Task: estimate the HSE06 on r2SCAN geometries result for interstitial Mo at the Frank partial of interstitial type in Si (Fd-3m) (Burgers vector 1/3⟨111⟩, line along ⟨110⟩, fault plane (111), core structure: 5/7 ring, with every atom fourfold, one defect per 15.4 Å of line) (remark: the same calculation in r2SCAN missed its lab check).
Answer: binding energy to the dislocation (positive if they attract, Fermi level 0.19 eV above the valence band) 0.85 eV and binding energy to the dislocation (positive if they attract, Fermi level 0.8 eV above the valence band) 0.86 eV

Q: What does DFT (r2SCAN) give for substitutional F on the C site at the C-core 30° Shockley partial in the basal plane of SiC (P6_3mc) (4H polytype, Burgers vector 1/3⟨1-100⟩, line along ⟨11-20⟩, glide plane (0001), core structure: glide set, with its core atoms paired along the line, one defect per 12.3 Å of line) (remark: this method missed its lab check in Si)?
A: The binding energy to the dislocation (positive if they attract, charge +1) is 3.53 eV, the binding energy to the dislocation (positive if they attract, charge +2) is 3.47 eV, the binding energy to the dislocation (positive if they attract, charge 0) is 4.29 eV and the binding energy to the dislocation (positive if they attract, charge -1) is 5.62 eV.

Task: estimate the RPBE on PBEsol geometries result for S solute substituting for Mo at the 71° mixed dislocation with Burgers vector 1/2⟨111⟩ in Mo (Im-3m) (b = 1/2⟨111⟩, ξ ∥ ⟨111⟩, (110) glide plane, defect repeated periodically every 8.1 Å along the line) (remark: the same calculation in r2SCAN missed its lab check in other metals).
Answer: binding energy to the dislocation (positive if they attract) 1.81 eV

Q: What does HSE06 on r2SCAN geometries give for carbon on the arsenic sublattice at the As-core 90° Shockley partial dislocation in GaAs (F-43m) (Burgers vector 1/6⟨112⟩, line along ⟨110⟩, glide plane (111), core structure: glide set, with the double-period reconstruction, one defect per 16.0 Å of line) (remark: the same calculation in r2SCAN missed its lab check in Si; includes the potential of a charged line, which depends on the cell)?
A: The binding energy to the dislocation (positive if they attract, Fermi level 0.25 eV above the valence band) is 0.86 eV and the binding energy to the dislocation (positive if they attract, Fermi level 1.11 eV above the valence band) is 0.86 eV.

Q: What does RPBE on PBEsol geometries give for substitutional Sc (Rh site) at the 1/2⟨110⟩ dislocation of 60° character in Rh (Fm-3m) (b = 1/2⟨110⟩, ξ ∥ ⟨110⟩, (111) glide plane, defect repeated periodically every 8.0 Å along the line) (remark: the same calculation in r2SCAN missed its lab check in other metals)?
A: The binding energy to the dislocation (positive if they attract) is 0.60 eV.

Q: What does HSE06 on r2SCAN geometries give for substitutional Na on the Ga site at a pure-screw threading dislocation (b = c) in GaN (P6_3mc) ([0001] Burgers vector, [0001] line, energetically preferred core among those found, defect–defect distance along the line 10.4 Å) (remark: the same calculation in r2SCAN missed its lab check in Si)?
A: The binding energy to the dislocation (positive if they attract, Fermi level at mid-gap, charge +1 at the core and -2 in the bulk) is 3.43 eV, the binding energy to the dislocation (positive if they attract, charge +1) is 5.70 eV, the binding energy to the dislocation (positive if they attract, charge 0) is 4.33 eV, the binding energy to the dislocation (positive if they attract, charge -1) is 3.02 eV and the binding energy to the dislocation (positive if they attract, charge -2) is 1.90 eV.